Computed values

## α-In2Se3-type AlGaSe3 QL, atomic order Se-Al-Se-Ga-Se (bottom first), geometry optimized from a polar guess, CN 4 metal at the bottom and CN 6 metal at the top
HSE06 on r²SCAN+rVV10 geometries results
remark: not checked against measurements; another form is lower than the polar one
2D electric polarization along the upward surface normal: -12.70 pC/m
electrostatic potential difference (top vacuum minus bottom vacuum): -1.435 V